compound & case & theory & remark & result \\
\hline
a-SiO₂ with a surface OH coverage of 4.1 per nm² & reaction O-[C3H9Si]* + SiH2I2 → O-SiH2I* + [C3H9Si]I at a full inhibitor layer of (dimethylamino)trimethylsilane (bound by SiMe3(NMe2) + H* → SiC3H9* + C2H7N; 2.8 per nm²), less one molecule per cell,, lateral cell area 1.45 nm², under 10 Pa of gas & transition-state theory on r2SCAN+rVV10 & not checked against measurements; one patch of a glass that a learned potential made; the slab has a lower form; with estimated vibrations & log10 of the first-order pre-exponential factor for reaction of the adsorbed species in s⁻¹ at 400 °C 12.0; log10[k(400 °C)/s⁻¹] for the adsorbed precursor state reacting -5.2 \\
bare W(110) & reaction [C6H5N]H* + SiH(NMe2)3 → [C6H5N]SiH(NMe2)2* + HNMe2 (SiH(NMe2)3 = tris(dimethylamino)silane) at a full inhibitor layer of aniline (bound by aniline → C6H6N* + ½ H2; 2.7 per nm²), 1.48 nm² cell, gas at 10 Pa & transition-state theory on r2SCAN+rVV10 & not checked against measurements; with estimated vibrations & log10 of the first-order pre-exponential factor for reaction of the adsorbed species in s⁻¹ at 250 °C 10.3; log10[k(250 °C)/s⁻¹] for the adsorbed precursor state reacting -9.0 \\
pristine TiN(100) & reaction Mo(CO)6 → Mo(CO)5* + CO* at a full inhibitor layer of acetic acid (bound by AcOH → C2H3O2* + ½ H2; 5.6 per nm²), lateral cell area 1.78 nm², under 10 Pa of gas & transition-state theory on r2SCAN+rVV10 & not checked against measurements; with estimated vibrations & log10 of the first-order pre-exponential factor for reaction of the adsorbed species in s⁻¹ at 250 °C 10.6; log10[k(250 °C)/s⁻¹] for the adsorbed precursor state reacting -4.6 \\
bare amorphous HfO2 & reaction [C6H5N]H* + Hf(NMe2)4 → [C6H5N]Hf(NMe2)3* + HNMe2 (Hf(NMe2)4 = tetrakis(dimethylamido)hafnium) at a full inhibitor layer of aniline (bound by aniline → C6H6N* + H*; 1.7 per nm²), less one molecule per cell,, 1.19 nm² cell, gas at 10 Pa & transition-state theory on r2SCAN+rVV10 & not checked against measurements; one patch of a glass that a learned potential made; the reference layer relaxed to a lower form; with estimated vibrations & log10 of the first-order pre-exponential factor for reaction of the adsorbed species in s⁻¹ at 250 °C 13.1; log10[k(250 °C)/s⁻¹] for the adsorbed precursor state reacting 0.6 \\
clean Ru(0001) & reaction CoCp2 → Co(C5H5)* + C5H5* (CoCp2 = bis(cyclopentadienyl)cobalt) at a full inhibitor layer of acetic acid (bound by AcOH → C2H3O2* + ½ H2; 7.6 per nm²), lateral cell area 1.57 nm², under 10 Pa of gas & transition-state theory on r2SCAN+rVV10 & not checked against measurements; an inhibitor lifts off the surface, over an unknown barrier; from a constrained structure, not a true saddle; includes a rearrangement of the surface; the inhibitors move aside, over an unknown barrier; with estimated vibrations & log10 of the first-order pre-exponential factor for reaction of the adsorbed species in s⁻¹ at 250 °C 11.3; log10[k(250 °C)/s⁻¹] for the adsorbed precursor state reacting -34.9 \\
disordered RuO₂/Ru(0001) with 3.8 OH nm⁻², a stand-in for ruthenium's native oxide & reaction Ta(NMe2)5 → C10H29N5Ta* + H* (by C-H scission; Ta(NMe2)5 = pentakis(dimethylamido)tantalum), lateral cell area 1.57 nm², under 10 Pa of gas & transition-state theory on r2SCAN+rVV10 & this method missed its lab check on sticking probabilities; one patch of a glass that a learned potential made; other bonds change too; with estimated vibrations & log10 of the first-order pre-exponential factor for reaction of the adsorbed species in s⁻¹ at 250 °C 13.1; log10[k(250 °C)/s⁻¹] for the adsorbed precursor state reacting 6.7 \\
clean Mo(110) & reaction MoCl5 → MoCl4* + Cl* at a full inhibitor layer of FC6H4NH2 (bound by FC6H4NH2 → C6H5NF* + ½ H2; 2.6 per nm²), less one molecule per cell,, lateral cell area 1.54 nm², under 10 Pa of gas & transition-state theory on r2SCAN+rVV10 & not checked against measurements; its electronic state is in doubt; with estimated vibrations & log10 of the first-order pre-exponential factor for reaction of the adsorbed species in s⁻¹ at 400 °C 13.2; log10[k(400 °C)/s⁻¹] for the adsorbed precursor state reacting 11.8 \\
clean Cu(111) & reaction Ru(EtCp)2 → Ru(EtCp)* + EtCp* (Ru(EtCp)2 = bis(ethylcyclopentadienyl)ruthenium) at a full inhibitor layer of imidazole (bound by imidazole → C3H3N2* + ½ H2; 6.1 per nm²), less one molecule per cell,, lateral cell area 1.48 nm², under 10 Pa of gas & transition-state theory on r2SCAN+rVV10 & not checked against measurements; a surface atom is drawn up, over an unknown barrier; from a constrained structure, not a true saddle; its electronic state is in doubt; with estimated vibrations & log10 of the first-order pre-exponential factor for reaction of the adsorbed species in s⁻¹ at 250 °C 13.9; log10[k(250 °C)/s⁻¹] for the adsorbed precursor state reacting -31.6 \\
F/NH-terminated amorphous Si₃N₄ (4.3 F nm⁻², 4.3 NH nm⁻²) & reaction Hf(OtBu)4 → Hf(OtBu)3* + OtBu* (opening one of the surface's Si-N bonds; Hf(OtBu)4 = tetrakis(tert-butoxo)hafnium), lateral cell area 1.16 nm², under 10 Pa of gas & transition-state theory on r2SCAN+rVV10 & this method missed its lab check on sticking probabilities; a higher saddle may lie on the way; crowded by its periodic images; its edge-sharing tetrahedra may be unusually reactive; one patch of a glass that a learned potential made; the slab has a lower form; with estimated vibrations & log10 of the first-order pre-exponential factor for reaction of the adsorbed species in s⁻¹ at 250 °C 11.3; log10[k(250 °C)/s⁻¹] for the adsorbed precursor state reacting 5.7 \\